DFT results

| Crystal | Space group | Case | Method | Average volume per atom [Å³ per atom] |
|---|---|---|---|---|
| CaMgO4 | P21/c, #14 | ordered, space group P-1, 67% unlike pairs | DFT (PBEsol) | 11 |
| MgLuCu2 | Fm-3m | - | DFT (PBEsol) | 17 |